[rev-vdW-DF2] Si(100)-(2×1), with one NH2 and one H on each dimer, and every NH2 on the same side of the row, band of the Si-H stretch of SiH bonded to three Si (2 modes per cell) at the reacting site before the step N-H* + MoO2Cl2 → N-MoO2Cl* + HCl, 1.2 nm² cell: d_avg of the bonds involved in the stretching mode = 1.511 angstrom